Computed values

With r2SCAN-D4//ωB97X-D3(BJ), we obtain for the gas-phase reaction Si(CH3)2(N(CH3)2)2 + HOSiH2OSiH2OH → Si(CH3)2(N(CH3)2)(OSiH2OSiH2OH) + HN(CH3)2 (second reactant: a molecular model of a pair of neighbouring silanols; surface modeled: silica) (remark: not checked against measurements) an enthalpy of reaction at 298 K of -99.6 kJ/mol.

With ωB97M-V//PBE0-D3(BJ), we obtain for the gas-phase reaction Al(acac)I2 → Al(CH3)I2 + CH3C(O)CHCO (acac: acetylacetonate) (remark: not checked against measurements) a reaction enthalpy at 298 K of 353.4 kJ/mol.

Calculations on the gas-phase reaction Al(CH3CH(CH2)CH3)2(MeCp) → Al(CH3CH(CH2)CH3)2 + MeCp with r2SCAN-D4//PBE0-D3(BJ) (remark: not checked against measurements) yield a reaction enthalpy at 298 K of 313.5 kJ/mol.

With r2SCAN-D4//PBE0-D3(BJ), we obtain for the gas-phase reaction Al(C2H5)Cl2 → Al(CH2)Cl2 + CH3 (remark: not checked against measurements) a reaction enthalpy at 298 K of 316.0 kJ/mol.

With PBE0-D3(BJ)//ωB97X-D3(BJ), we obtain for the exchange reaction RuOF4(g) + BH3(g) → RuH(O)F3(g) + BH2F(g) (remark: not checked against measurements; a species has a lower, rearranged form) an enthalpy of reaction at 298 K of -184.4 kJ/mol.

Calculations on the gas-phase reaction Pb(NMe2)2 → PbH(NMe2) + MeN=CH2 with ωB97M-V//PBE0-D3(BJ) (remark: not checked against measurements) yield a reaction enthalpy at 298 K of 102.2 kJ/mol, a Gibbs energy change on reaction at 298 K and 1 bar of 53 kJ/mol, a Gibbs energy change on reaction at 500 K and 1 bar of 17 kJ/mol and a Gibbs energy change on reaction at 700 K and 1 bar of -19 kJ/mol.

Calculations on RhH(CO)3 + H2O → RhH2(OH)(CO)3 (gas phase, oxidative addition) with ωB97M-V//ωB97X-D3(BJ) (remark: this method missed its lab check on transition metals' reaction enthalpies; a species has a lower, rearranged form) yield an enthalpy of reaction at 298 K of 76.6 kJ/mol, a Gibbs free energy change for the reaction at 100 °C and 1 bar of 131.5 kJ/mol, a Gibbs free energy change for the reaction at 200 °C and 1 bar of 146.3 kJ/mol, a Gibbs free energy change for the reaction at 300 °C and 1 bar of 161.0 kJ/mol and a Gibbs free energy change for the reaction at 400 °C and 1 bar of 175.4 kJ/mol.

With PBE0-D3(BJ), we obtain for the gas-phase reaction MoHCl3(NCMe)2 → MoCl2(NCMe)2 + HCl (NCMe: acetonitrile) (remark: not checked against measurements) a reaction enthalpy at 298 K of 84.1 kJ/mol and a ΔrS(298 K, 1 bar) of 163 J/(mol K).

With r2SCAN-D4//PBE0-D3(BJ), we obtain for the gas-phase reaction Al(CH2CHCH2)(N(CH3)2)2 → Al(CH2CHCH2)(N(CH3)2) + N(CH3)2 (remark: not checked against measurements) a reaction enthalpy at 298 K of 335.3 kJ/mol.

Calculations on the gas-phase reaction TeF2 + H2O → TeF(OH) + HF with PBE0-D3(BJ) (remark: not checked against measurements) yield a reaction enthalpy at 298 K of 2.0 kJ/mol and a ΔrS(298 K, 1 bar) of 0 J/(mol K).

Calculations on the gas-phase reaction SiH(CH3)3 + HCl → SiCl(CH3)3 + H2 with CCSD(T)//ωB97X-D3(BJ) yield an enthalpy of reaction at 298 K of -100.2 kJ/mol.

Calculations on the gas-phase reaction BiH2(NiPr2) → BiH2(NHiPr) + propene with CCSD(T)//PBE0-D3(BJ) (remark: not checked against measurements) yield a reaction enthalpy at 298 K of 61.3 kJ/mol.